Simulation summary

Within DFT (PBEsol), a neutral Al vacancy defect in Sc4Cu2GaAl in R-3m (supercell size: 32 atoms) is found to have a mean density of states in a window of roughly ±0.4 eV centred on EF of 0.889 states/eV per atom.